Formula & Symmetry & System & Theory & Energy difference ΔE with respect to the unstrained lattice [meV per atom] & Direction-averaged in-plane stress σip (positive for tension) [GPa] \\
\hline
Ni4SiGe3 & Pm & +3% biaxial strain in the (010) plane, other dimensions held & MACE-MPA-0 (machine-learned potential) & 20.85 & 7.799 \\